Calculations on [Fe(C2H8N2)(H2O)4]²⁺ + C2H8N2 = [Fe(C2H8N2)2(H2O)2]²⁺ + 2 H2O (aqueous) (ligand, in any protonation state: ethylenediamine) with PBE0-D3(BJ)/SMD//B3LYP-D4 with no outer waters (remark: the same calculation in ωB97M-V/SMD missed its lab check; the method's mean absolute error on like measurements is 10.0 log units) yield a log stability constant (log₁₀ K) at 25 °C of 9.5.
Calculations on the solution-phase equilibrium C3H2O4²⁻ + [Ge(H2O)4]²⁺ ⇌ [Ge(C3H2O4)(H2O)]⁰ + 3 H2O (solvent: water) (ligand, in any protonation state: malonate) with ωB97M-V/SMD//B3LYP-D4 with no outer waters (remark: this method missed its lab check; the method's mean absolute error on like measurements is 9.3 log units) yield a log stability constant (log₁₀ K) at 25 °C of 28.3 and a standard Gibbs free energy of reaction at 25 °C of -161.7 kJ/mol.
Calculations on [SnCl2(H2O)] + Cl⁻ = [SnCl3]⁻ + H2O in water with LC-ωPBE-D3(BJ)/SMD//B3LYP-D4 with no outer waters (remark: the same calculation in ωB97M-V/SMD missed its lab check; the method's mean absolute error on like measurements is 10.4 log units) yield a log stability constant (log₁₀ K) at 25 °C of 9.2.
Calculations on the reaction [Rh(H2O)6]³⁺ + NH3 ⇌ [Rh(NH3)(H2O)5]³⁺ + H2O in aqueous solution with ωB97M-V/SMD//B3LYP-D4 with 12 explicit outer waters plus a DLPNO-CCSD(T) correction found without them (remark: the same calculation in ωB97M-V/SMD missed its lab check; the method's mean absolute error on like measurements is 2.3 log units) yield a log stability constant (log₁₀ K) at 25 °C of 13.2.
Calculations on [CeF2(H2O)6]⁺(aq) + F⁻(aq) ⇌ [CeF3(H2O)4](aq) + 2 H2O with ωB97M-V/SMD//B3LYP-D4 with 12 explicit outer waters (remark: this method missed its lab check; the method's mean absolute error on like measurements is 2.5 log units) yield a log stability constant (log₁₀ K) at 25 °C of -2.2 and a standard Gibbs free energy of reaction at 25 °C of 12.5 kJ/mol.
Calculations on ligand substitution in water (C5H7NO4²⁻ + [Fe(H2O)6]³⁺ ⇌ [Fe(C5H8NO4)(OH)(H2O)3]⁺ + 2 H2O) (ligand, in any protonation state: L-glutamate) with PBE0-D3(BJ)/SMD//B3LYP-D4 with no outer waters (remark: the same calculation in ωB97M-V/SMD missed its lab check; the method's mean absolute error on like measurements is 10.0 log units) yield a log stability constant (log₁₀ K) at 25 °C of 35.6.
With r2SCAN-D4/SMD//B3LYP-D4 with 12 explicit outer waters, we obtain for the solution-phase equilibrium C2O4²⁻ + [VO(H2O)5]²⁺ ⇌ [VO(C2O4)(H2O)3]⁰ + 2 H2O (solvent: water) (ligand, in any protonation state: oxalate) (remark: the same calculation in ωB97M-V/SMD missed its lab check; the method's mean absolute error on like measurements is 2.9 log units; a structure keeps a stray imaginary mode) a log stability constant (log₁₀ K) at 25 °C of 12.0.
Calculations on the aqueous equilibrium [Ce(H2O)9]⁴⁺ + C2H4O7P2⁴⁻ ⇌ [Ce(C2H5O7P2)(OH)(H2O)4] + 4 H2O (ligand, in any protonation state: 1-hydroxyethane-1,1-diphosphonate) with PBE0-D3(BJ)/SMD//B3LYP-D4 with 12 explicit outer waters (remark: the same calculation in ωB97M-V/SMD missed its lab check; the method's mean absolute error on like measurements is 3.3 log units) yield a log stability constant (log₁₀ K) at 25 °C of 35.9.
Calculations on the conversion of aqueous [Cu(H2O)6]²⁺ to [Cu(C6H5O3)(H2O)4]⁺ with uptake of one C6H5O3⁻ and loss of 2 H2O (ligand, in any protonation state: maltolate) with r2SCAN-D4/SMD//B3LYP-D4 with 12 explicit outer waters (remark: the same calculation in ωB97M-V/SMD missed its lab check; the method's mean absolute error on like measurements is 2.9 log units) yield a log stability constant (log₁₀ K) at 25 °C of 10.7.
With PBE0-D3(BJ)/SMD//B3LYP-D4 with no outer waters, we obtain for the complexation equilibrium [Pb(C2H4NO2)(H2O)3]⁺ + C2H4NO2⁻ ⇄ [Pb(C2H4NO2)2] + 3 H2O in water (ligand, in any protonation state: glycinate) (remark: the same calculation in ωB97M-V/SMD missed its lab check; the method's mean absolute error on like measurements is 10.0 log units) a log stability constant (log₁₀ K) at 25 °C of 10.9.
With PBE0-D3(BJ)/SMD//B3LYP-D4 with no outer waters, we obtain for coordination of the CH2N5⁻ anion to [Mn(CH2N5)(H2O)5]⁺ in water to yield neutral [Mn(CH2N5)2(H2O)4] and release one H2O (ligand, in any protonation state: 5-aminotetrazolate) (remark: the same calculation in ωB97M-V/SMD missed its lab check; the method's mean absolute error on like measurements is 10.0 log units) a log stability constant (log₁₀ K) at 25 °C of 4.3.
Calculations on the conversion of aqueous [Cu(H2O)6]²⁺ to [Cu(C5H10NO2S)(H2O)3]⁺ with uptake of one C5H10NO2S⁻ and loss of 3 H2O (ligand, in any protonation state: L-methioninate) with ωB97M-V/C-PCM//B3LYP-D4 with no outer waters (remark: the same calculation in ωB97M-V/SMD missed its lab check) yield a log stability constant (log₁₀ K) at 25 °C of 24.2.
Calculations on the formation of [Ce(C6H5O3)(H2O)6]²⁺ and 2 H2O from [Ce(H2O)8]³⁺ and C6H5O3⁻ in aqueous solution (ligand, in any protonation state: maltolate) with r2SCAN-D4/SMD//B3LYP-D4 with 12 explicit outer waters (remark: the same calculation in ωB97M-V/SMD missed its lab check; the method's mean absolute error on like measurements is 2.9 log units; Ce's f orbital was held fixed, which can move it by several kJ/mol) yield a log stability constant (log₁₀ K) at 25 °C of 9.8.
Calculations on the conversion of aqueous [Cu(H2O)6]²⁺ to [Cu(C6H8N3O2)(H2O)4]⁺ with uptake of one C6H8N3O2⁻ and loss of 2 H2O (ligand, in any protonation state: L-histidinate) with LC-ωPBE-D3(BJ)/SMD//B3LYP-D4 with no outer waters (remark: the same calculation in ωB97M-V/SMD missed its lab check; the method's mean absolute error on like measurements is 10.4 log units) yield a log stability constant (log₁₀ K) at 25 °C of 25.1.
Calculations on the aqueous equilibrium [Cr(H2O)6]³⁺ + Br⁻ ⇌ [CrBr(H2O)5]²⁺ + H2O with LC-ωPBE-D3(BJ)/SMD//B3LYP-D4 with no outer waters (remark: the same calculation in ωB97M-V/SMD missed its lab check; the method's mean absolute error on like measurements is 10.4 log units) yield a log stability constant (log₁₀ K) at 25 °C of 8.9.
With PBE0-D3(BJ)/SMD//B3LYP-D4 with no outer waters, we obtain for the aqueous equilibrium [Ba(H2O)9]²⁺ + H3SiO4⁻ ⇌ [Ba(H3SiO4)(H2O)8]⁺ + H2O (ligand, in any protonation state: silicate) (remark: the same calculation in ωB97M-V/SMD missed its lab check; the method's mean absolute error on like measurements is 10.0 log units) a log stability constant (log₁₀ K) at 25 °C of 4.7.
With ωB97M-V/C-PCM//B3LYP-D4 with no outer waters, we obtain for the formation of [Fe(C9H6NO)(H2O)4]²⁺ and 2 H2O from [Fe(H2O)6]³⁺ and C9H6NO⁻ in aqueous solution (ligand, in any protonation state: 8-hydroxyquinolinate) (remark: the same calculation in ωB97M-V/SMD missed its lab check; a ligand is largely a radical, so the oxidation state is only formal) a log stability constant (log₁₀ K) at 25 °C of 42.3.
With r2SCAN-D4/SMD//B3LYP-D4 with no outer waters, we obtain for the formation of the neutral aqueous complex [CoI2(H2O)4] from [CoI(H2O)5]⁺ and I⁻ with release of H2O (remark: the same calculation in ωB97M-V/SMD missed its lab check; the method's mean absolute error on like measurements is 10.1 log units) a log stability constant (log₁₀ K) at 25 °C of 1.2.
Calculations on the solution equilibrium [V(H2O)6]^3+ + C6H5O7^3- <=> [V(C6H5O7)(H2O)3] + 3 H2O (water as solvent) (ligand, in any protonation state: citrate) with r2SCAN-D4/SMD//B3LYP-D4 with no outer waters (remark: the same calculation in ωB97M-V/SMD missed its lab check; the method's mean absolute error on like measurements is 10.1 log units) yield a log stability constant (log₁₀ K) at 25 °C of 40.9.
Calculations on the aqueous-phase conversion of [Fe(H2O)6]³⁺ to [Fe(C6H19N4)(OH)(H2O)2]³⁺ by uptake of neutral C6H18N4 and loss of 3 H2O (ligand, in any protonation state: triethylenetetramine) with PBE0-D3(BJ)/SMD//B3LYP-D4 with no outer waters (remark: the same calculation in ωB97M-V/SMD missed its lab check; the method's mean absolute error on like measurements is 10.0 log units) yield a log stability constant (log₁₀ K) at 25 °C of 39.0.
With r2SCAN-D4/SMD//B3LYP-D4 with 12 explicit outer waters, we obtain for the aqueous equilibrium [Cd(C2H4NO2)(H2O)4]⁺ + C2H4NO2⁻ ⇌ [Cd(C2H4NO2)2(H2O)2] + 2 H2O (ligand, in any protonation state: glycinate) (remark: the same calculation in ωB97M-V/SMD missed its lab check; the method's mean absolute error on like measurements is 2.9 log units) a log stability constant (log₁₀ K) at 25 °C of 1.1.
With ωB97M-V/SMD//B3LYP-D4 with 12 explicit outer waters, we obtain for the aqueous equilibrium [Fe(H2O)6]³⁺ + C6H12NO4⁻ ⇌ [Fe(C6H12NO4)(H2O)2]²⁺ + 4 H2O (ligand, in any protonation state: bicinate) (remark: this method missed its lab check; the method's mean absolute error on like measurements is 2.5 log units) a log stability constant (log₁₀ K) at 25 °C of 11.8 and a standard Gibbs free energy of reaction at 25 °C of -67.2 kJ/mol.
With ωB97M-V/SMD//B3LYP-D4 with no outer waters, we obtain for H2PO4⁻ binding to [V(H2O)6]³⁺ in water (giving [V(H2PO4)(H2O)5]²⁺ + H2O) (ligand, in any protonation state: phosphate) (remark: this method missed its lab check; the method's mean absolute error on like measurements is 9.3 log units) a log stability constant (log₁₀ K) at 25 °C of 11.3 and a standard Gibbs free energy of reaction at 25 °C of -64.6 kJ/mol.
Calculations on the aqueous equilibrium [Cu(H2O)4]⁺ + C6H8N3O2⁻ ⇌ [Cu(C6H8N3O2)(H2O)] + 3 H2O (ligand, in any protonation state: L-histidinate) with r2SCAN-D4/SMD//B3LYP-D4 with no outer waters (remark: the same calculation in ωB97M-V/SMD missed its lab check; the method's mean absolute error on like measurements is 10.1 log units) yield a log stability constant (log₁₀ K) at 25 °C of 15.9.
With ωB97M-V/C-PCM//B3LYP-D4 with no outer waters, we obtain for the formation of [CuBr2]⁻ from [CuBr(H2O)3] and Br⁻ in aqueous solution with release of 3 H2O (remark: the same calculation in ωB97M-V/SMD missed its lab check) a log stability constant (log₁₀ K) at 25 °C of 8.2.
With ωB97M-V/SMD//B3LYP-D4 with no outer waters, we obtain for the reaction [Cu(H2O)6]²⁺ + C7H6N2 ⇌ [Cu(C7H6N2)(H2O)5]²⁺ + H2O in aqueous solution (ligand, in any protonation state: benzimidazole) (remark: this method missed its lab check; the method's mean absolute error on like measurements is 9.3 log units) a log stability constant (log₁₀ K) at 25 °C of 4.9 and a standard Gibbs free energy of reaction at 25 °C of -28.1 kJ/mol.
With r2SCAN-D4/SMD//B3LYP-D4 with 12 explicit outer waters, we obtain for the solution-phase equilibrium SO4²⁻ + [Ce(SO4)(H2O)7]²⁺ ⇌ [Ce(SO4)2(H2O)5]⁰ + 2 H2O (solvent: water) (ligand, in any protonation state: sulfate) (remark: the same calculation in ωB97M-V/SMD missed its lab check; the method's mean absolute error on like measurements is 2.9 log units) a log stability constant (log₁₀ K) at 25 °C of 9.1.
With r2SCAN-D4/SMD//B3LYP-D4 with no outer waters, we obtain for [HfCl3(H2O)4]⁺(aq) + Cl⁻(aq) ⇌ [HfCl4(H2O)2](aq) + 2 H2O (remark: the same calculation in ωB97M-V/SMD missed its lab check; the method's mean absolute error on like measurements is 10.1 log units) a log stability constant (log₁₀ K) at 25 °C of 9.8.
With PBE0-D3(BJ)/SMD//B3LYP-D4 with no outer waters, we obtain for [Zn(H2O)6]²⁺ + C6H18N4 = [Zn(C6H18N4)(H2O)2]²⁺ + 4 H2O (aqueous) (ligand, in any protonation state: triethylenetetramine) (remark: the same calculation in ωB97M-V/SMD missed its lab check; the method's mean absolute error on like measurements is 10.0 log units) a log stability constant (log₁₀ K) at 25 °C of 26.7.
With PBE0-D3(BJ)/SMD//B3LYP-D4 with no outer waters, we obtain for NO2⁻ binding to [Ce(H2O)8]³⁺ in water (giving [Ce(NO2)(H2O)7]²⁺ + H2O) (ligand, in any protonation state: nitrite) (remark: the same calculation in ωB97M-V/SMD missed its lab check; the method's mean absolute error on like measurements is 10.0 log units) a log stability constant (log₁₀ K) at 25 °C of 5.1.
With PBE0-D3(BJ)/SMD//B3LYP-D4 with 12 explicit outer waters, we obtain for C2H3O2⁻ binding to [V(H2O)6]³⁺ in water (giving [V(C2H4O2)(OH)(H2O)4]²⁺ + H2O) (ligand, in any protonation state: acetate) (remark: the same calculation in ωB97M-V/SMD missed its lab check; the method's mean absolute error on like measurements is 3.3 log units) a log stability constant (log₁₀ K) at 25 °C of 3.1.
Calculations on the aqueous equilibrium [Cu(C2H8N2)2(H2O)2]²⁺ + C2H8N2 ⇌ [Cu(C2H8N2)3]²⁺ + 2 H2O (ligand, in any protonation state: ethylenediamine) with ωB97M-V/SMD//B3LYP-D4 with no outer waters (remark: this method missed its lab check; the method's mean absolute error on like measurements is 9.3 log units) yield a log stability constant (log₁₀ K) at 25 °C of 1.9 and a standard Gibbs free energy of reaction at 25 °C of -10.8 kJ/mol.